Calculated properties

zero-bias junction of FE ZrO2(001) (Pca2_1) with Ti-terminated TiN(111) on both sides, 8 cation planes thick, rock-salt TiN strained to fit the film, abrupt single-domain model, polarization counted from cubic fluorite, with 1 O removed for each outermost cation at its top interface, polarized away from the top interface, planes counted from the interface that the polarization points away from | r²SCAN+rVV10 (remark: not checked against measurements) | density of states at the Fermi level in cation plane 1 0.36 per eV per cation | density of states at the Fermi level in cation plane 2 0.025 per eV per cation | density of states at the Fermi level in cation plane 3 0.0027 per eV per cation | density of states at the Fermi level in cation plane 4 0.00049 per eV per cation | density of states at the Fermi level in cation plane 5 0.0017 per eV per cation | density of states at the Fermi level in cation plane 6 0.022 per eV per cation
CoCl2* dissociation to CoCl* and Cl* on the Al/Co-terminated CoAl(110) surface at a preadsorbed CH3CH(CH2)CH3 coverage of 3.3 nm⁻², surface cell area 0.91 nm² | harmonic transition-state theory on r²SCAN+rVV10//rev-vdW-DF2 (remark: the same calculation in rev-vdW-DF2 missed its lab check on clean surfaces' barriers; the energy of spin polarization is rev-vdW-DF2's; the saddle has no imaginary mode on a rigid slab; the barrier may be too low, as DFT didn't follow the whole path; the slab's lower magnetic state isn't used; may be off by tenths of an eV, from the treatment of spin) | log10 of the forward rate constant in s⁻¹ (200 °C) 7.9 | log10 of the forward rate constant in s⁻¹ (300 °C) 8.7 | log10 of the forward rate constant in s⁻¹ (400 °C) 9.3 | log10 of the backward rate constant in s⁻¹ (300 °C, per site at unit coverages) -0.5
sapphire (aluminium oxide), calcium-for-aluminum substitution complexed with the copper interstitial (Ca_Al–Cu_i), charge +1, spin 1/2, about C1 symmetry, nucleus: O with 4 Al at 1.93 to 2.10 Å and 1 Cu at 2.02 Å, 2.02 Å from the atom with the most spin | HSE06 | isotropic ¹⁷O hyperfine coupling a -12.6 MHz | axial ¹⁷O hyperfine coupling b (A∥ = a + 2b) -6.64 MHz | quadrupole coupling eQVzz/h of ¹⁷O 1.94 MHz | field-gradient asymmetry η 0.35 | net spin on the atom (in its Voronoi cell) 0.030 electrons | net s spin on the atom (in its PAW sphere) 0.002 electrons
shorted FeCAP made of (001)-oriented Pca21 Hf0.5Zr0.5O2 and Mo(110) electrodes, 8 cation planes thick, ordered alloy, bcc Mo strained to fit the film, abrupt single-domain model, polarization counted from cubic fluorite, with Al in place of the metal of the electrode's first plane at its top interface, polarized away from the top interface, planes counted from the interface that the polarization points away from | r²SCAN+rVV10 (remark: not checked against measurements; an electrode reconstructed) | mean cation Bader charge in cation plane 1 2.43 e | mean cation Bader charge in cation plane 2 2.67 e | mean cation Bader charge in cation plane 3 2.67 e | mean cation Bader charge in cation plane 4 2.67 e | mean cation Bader charge in cation plane 5 2.67 e | mean cation Bader charge in cation plane 6 2.67 e
monoclinic hafnium dioxide (P21/c, no. 14), missing hafnium atom complexed with the hydrogen interstitial (v_Hf–H_i), spin magnetic moments of 1 and 0 μB in charge states 0 and -1, respectively | HSE06 (remark: such values missed their lab check) | emission width at 0 K (electron capture at charge 0) 0.58 eV
reaction Si3H8* + F* → SiH3SiH2SiH2* + HF* on Si-terminated tetragonal MoSi2(112) precovered with 14.5 F per nm², surface cell area 1.24 nm² | RPBE//rev-vdW-DF2 (remark: the layer has a lower arrangement that the search missed; the barrier may be far too high, as the path may not begin at the reactant's lowest pose; the surface itself rearranges; the layer rearranges into a higher form than its reference, and a lower one may exist; may include a further rebuilding of the surface) | energy of the transition state less that on the clean surface, both relative to the gas 2.41 eV
beta-Si3N4 (P63/m), Al on Si's site next to Ti on Si's site, charge 0, spin 1/2, about C1 symmetry | r²SCAN on HSE06 geometries | net spin on all the Al atoms 0.00 electrons | net spin on all the N atoms 1.01 electrons | net spin on all the Si atoms -0.01 electrons | net spin on all the Ti atoms 0.00 electrons
cation-anion co-doped m-Hf0.5Zr0.5O2 (P21/c), Ta on 12.5% of cation sites, N on 6.25% of anion sites, zero stress, one Hf14Zr14Ta4O60N4 special quasirandom structure (SQS) | HSE06 on r²SCAN+rVV10 geometries (remark: not checked against measurements) | energy relative to the polar Pca21 phase -79.4 meV per formula unit
a-SiO2 with 2.1 OSiMe3 nm⁻² and 2.1 OH nm⁻², one impact of a neutral 25 eV Ar atom, incident along the surface normal, on a trajectory passing 1.65 Å from the H atom 1.5 Å above the top and 0.92 Å from the O atom 1.2 Å below the top, substrate at 0 K | r²SCAN molecular dynamics (remark: the total energy wasn't well conserved; one trajectory, not a mean; a learned potential made the glass) | greatest recoil energy of any of the slab's O atoms 6.67 eV | greatest recoil energy of any of the slab's Si atoms 2.39 eV | greatest recoil energy of any of the slab's H atoms 1.14 eV | greatest recoil energy of any of the slab's C atoms 1.95 eV
Si (Fd-3m), ordered alloy with N on 1 of 16 Si sites, neutral Si15N cell of symmetry R3m, in tension along [111], other stresses relaxed | r2SCAN (remark: run without spin, though a magnetic state lies lower at the highest stress; the cell distorts with no load, and only one orientation of that was followed) | true tensile stress (at 15% tensile strain) 17.2 GPa | true tensile stress (at 17.5% tensile strain) 17.7 GPa | true tensile stress (at 20% tensile strain) 17.2 GPa
hexagonal gallium mononitride, manganese-for-gallium substitution complexed with a scandium-for-gallium substitution (Mn_Ga–Sc_Ga), charge +1, spin 3/2, about Cs symmetry, nucleus: Mn with 4 N at 1.85 to 1.96 Å, part of the defect and with the most spin | HSE06 (remark: transition-metal guests' couplings missed their lab check; the orbital term is left out, and may be large) | isotropic ⁵⁵Mn hyperfine coupling a -89.3 MHz | axial ⁵⁵Mn hyperfine coupling b (A∥ = a + 2b) 29.1 MHz
N-vacancy–2H complex near the interface of a Si3N4 overlayer on the polar GaN faces, 1.4 Å into amorphous Si3N4 from interface 2 (N face, (000-1), of GaN) | TASK (remark: one site in one model; the passivant doesn't stay bonded at the defect; the same calculation in HSE06 missed its lab check) | transition level above valence band of GaN (+3/+1) 1.20 eV
wurtzite AlN (P63mc), C on N's site next to C on N's site, charge +3, spin 1/2, about Cs symmetry, nucleus: Al with 3 N at 1.85 Å and 1 C at 2.24 Å, 3.15 Å from the atom with the most spin, mean of 2 alike | PBEsol on HSE06 geometries | quadrupole coupling eQVzz/h of ²⁷Al 19.1 MHz | net spin on the atom (in its Voronoi cell) 0.022 electrons
beryllium monoxide (P63mc, no. 186), hexagonal wurtzite, tensile loading parallel to [0001], cell otherwise free to deform | r2SCAN | Young's modulus (at small strain) 466 GPa
Ir(acac)(CO)2* → Ir(CH3C(O)CC(CH3)O)(CO)2* + H* on Ir(111) with 5.0 preadsorbed C2H5 per nm², 1.61 nm² cell, acac: acetylacetonate | harmonic transition-state theory on r²SCAN+rVV10//rev-vdW-DF2 (remark: the same calculation in rev-vdW-DF2 missed its lab check on clean surfaces' barriers; the barrier may be too low, as DFT didn't follow the whole path; DFT didn't follow the whole path; may be too fast, as any rise to the separated fragments isn't counted) | log10 of the forward rate constant in s⁻¹ (200 °C) -6.3 | log10 of the forward rate constant in s⁻¹ (300 °C) -2.7 | log10 of the forward rate constant in s⁻¹ (400 °C) -0.1 | log10 of the reaction probability per collision from the gas (300 °C, if the layer doesn't block it) -4.9
amorphous In-Zn-O with In:Zn = 1:3, O atom (bonded to 4 Zn; 3.47 Å from the defect) at interstitial H (charge -1; as H on metal; nearest metals Zn at 1.6 Å, Zn at 1.7 Å, Zn at 2.8 Å, Zn at 3.1 Å and Zn at 3.2 Å) | r2SCAN (remark: such values missed their lab check; a learned potential made the glass; usually not the lowest form at this charge; includes a lasting rearrangement of the glass) | quadrupole coupling C_Q of ¹⁷O -2.26 MHz | field-gradient asymmetry η 0.24
gaseous MnCp(CO)2(NCMe), name: (acetonitrile)dicarbonyl(cyclopentadienyl)manganese | binary-encounter-Bethe (BEB) theory on G0W0 levels//ωB97X-D3(BJ) (remark: not checked against measurements) | total electron-impact ionization cross section at 8 eV 0.461 Å² | total electron-impact ionization cross section at 10 eV 1.45 Å² | total electron-impact ionization cross section at 12 eV 2.59 Å² | total electron-impact ionization cross section at 15 eV 5.09 Å² | total electron-impact ionization cross section at 20 eV 10.9 Å² | total electron-impact ionization cross section at 30 eV 20.0 Å²
amorphous In-Ga-O with In:Ga = 1:2, O atom (neighbours Ga at 1.85 Å (which has 4 O), Ga at 1.86 Å (5 O), In at 2.20 Å (4 O); 3.64 Å from the defect) at an O vacancy holding one H (charge 0; as H on metal; the missing O was bonded to 1 In and 3 Ga; nearest metals Ga at 1.4 Å, Ga at 2.2 Å, In at 2.3 Å, Ga at 2.7 Å and Ga at 3.3 Å) | r2SCAN (remark: not checked against measurements; a learned potential made the glass; it may ionize in a larger cell; this form is never the stable one in HSE06) | isotropic ¹⁷O hyperfine coupling -76.1 MHz | principal ¹⁷O hyperfine value (smallest in size) -69.6 MHz | principal ¹⁷O hyperfine value (middle in size) -69.9 MHz | principal ¹⁷O hyperfine value (largest in size) -88.7 MHz
hexagonal lanthanum(III) oxide (P-3m1, no. 164), aluminum-for-lanthanum substitution complexed with a native oxygen interstitial (Al_La–O_i), defect charge +1, electron spin 1/2, point symmetry ~C1 | HSE06 | net spin on all the Al atoms -0.01 electrons | net spin on all the La atoms -0.01 electrons | net spin on all the O atoms 1.01 electrons
a-InGaZnO (In:Ga:Zn = 2:1:3), Ga atom (bonded to 4 O at 1.83 to 1.87 Å) (the higher in coupling of 2 such), defect-free, melt-quenched sample 4 | r²SCAN with semicore states (remark: such values missed their lab check; a learned potential made the glass) | quadrupole coupling C_Q of ⁷¹Ga 16.1 MHz
SiOC(CH3)(CHC(CH3)(O)) on the Co/Si-terminated CoSi2(110) surface | optB88-vdW//rev-vdW-DF2 (remark: the same calculation in rev-vdW-DF2 missed its lab check) | formation energy (against CH4(g), H2O(g), SiH4(g) and H2(g)) 3.62 eV
reaction Ru(cymene)(tmm)* → Ru(cymene)* + tmm* on Ru(0001) precovered with 7.5 O per nm², 1.59 nm² cell, cymene: p-cymene, tmm: trimethylenemethane | RPBE//rev-vdW-DF2 (remark: the clean surface's value is doubtful; only an estimate, as no saddle converged; it binds differently on the clean surface) | energy of the transition state less that on the clean surface, both relative to the gas -1.53 eV
clean Al(111), band of the Al-Si stretch of Si bonded to Al and three C (mixed with the motion of the slab's own bonds; one mode per cell) at the reacting site after the step SiMe3(NMe2) → SiMe3* + NMe2*, cell area 1.1 nm² | PBEsol (remark: not checked against measurements; the product may have lower forms) | infrared intensity (per cell, field normal to the surface) 3.4 km/mol
zinc-blende ZnS, oxygen interstitial (O_i) | r2SCAN (remark: the spin is unsure; a lower state may be missing) | unpaired electrons (charge +1) 1 | unpaired electrons (charge 0) 0.0 | unpaired electrons (charge -2) 0.0 | local moment on the O atom (charge +1, in its PAW sphere) 0.18 μB